Computed values

crystal	symmetry	functional	result
MgFe3Ru3P4	P-6m2	r2SCAN	3d-projected local density of states at the Fermi level per eV per iron atom 0.85; 4d-projected local density of states at the Fermi level per eV per ruthenium atom 0.71; 3p-projected local density of states at the Fermi level per eV per phosphorus atom 0.16
TaCo4Zn3	I4/mmm	r2SCAN	principal component of the electric field gradient at the tantalum site 1.47 ×10²¹ V/m²; asymmetry parameter of the electric field gradient at Ta 0.67; absolute value of the nuclear quadrupole coupling constant of tantalum 113 MHz; highest nuclear quadrupole resonance frequency of tantalum 23.0 MHz; principal component of the electric field gradient at the cobalt site 0.79 ×10²¹ V/m²; asymmetry parameter of the electric field gradient at Co 0.86
TiVC	P3m1	r2SCAN	ε2 at 3 eV excluding the intraband (Drude) term 20; ε2 at 5 eV excluding the intraband (Drude) term 8.7
Na2UO4	Pbca	r2SCAN	per-atom electron population of the occupied U(6d) states 1.7; VBM-referenced center of mass of the occupied U 6d partial DOS -3.16 eV; per-atom electron population of the occupied U(5f) states 2.5; VBM-referenced center of mass of the occupied U 5f partial DOS -1.77 eV; per-atom electron population of the occupied O(2p) states 4.7; VBM-referenced center of mass of the occupied O 2p partial DOS -2.01 eV